First-principles data

Formula, Symmetry, System, Functional, Result
La8AuZn2, P-1, -, HSEsol, density of states N(E) averaged over approximately E_F ± 0.4 eV 0.856 states/eV per atom
L12 TaIr3, -, "Nb_Ta center, 1 of 8 replaced", DFT-r2SCAN, density of states N(E) averaged over approximately E_F ± 0.4 eV 0.360 states/eV per atom
LaYIrZn, F-43m, -, DFT-HSE06, density of states N(E) averaged over approximately E_F ± 0.4 eV 0.448 states/eV per atom
NbNi5, F-43m, "neutral Ni-on-Nb antisite, 24-atom cell", HSEsol, density of states N(E) averaged over approximately E_F ± 0.4 eV 0.418 states/eV per atom; spin polarization near the Fermi level -11.40 %; net μ_spin per cell 11.17 μ_B; largest local spin magnetic moment μ_spin 1.295 μ_B
L12 VCo3, -, "Pb_Co center, 1 of 24 replaced", DFT-HSE06, density of states N(E) averaged over approximately E_F ± 0.4 eV 0.384 states/eV per atom
Hf2TiTaN, P4/mmm, -, vdW-DF3-opt1, density of states N(E) averaged over approximately E_F ± 0.4 eV 0.759 states/eV per atom
Nb3MoAl2C2, P3m1, "Ta_Nb center (site 1 of 3), 1 of 12 replaced", DFT-HSE06, density of states N(E) averaged over approximately E_F ± 0.4 eV 0.295 states/eV per atom
PtCu3, Pm-3m, "Li_Pt center, 1 of 8 replaced", r2SCAN+SOC, density of states N(E) averaged over approximately E_F ± 0.4 eV 0.384 states/eV per atom
ZrNbTe4, C2/m, "neutral Nb vacancy, 36-atom cell", rVV10, density of states N(E) averaged over approximately E_F ± 0.4 eV 0.576 states/eV per atom
Sc4Ir3Ag, R-3m, "Ag_Ir^{×} center (14-fold site), 32-atom supercell", DFT (LDA), density of states N(E) averaged over approximately E_F ± 0.4 eV 0.502 states/eV per atom
YScSb2, R-3m, "Hf substituting for Y, 1 in 7", DFT-PBEsol, density of states N(E) averaged over approximately E_F ± 0.4 eV 0.213 states/eV per atom
Ba5Bi2P, P-1, "C_P center, 1 of 4 replaced", r2SCAN+rVV10+SOC, density of states N(E) averaged over approximately E_F ± 0.4 eV 0.542 states/eV per atom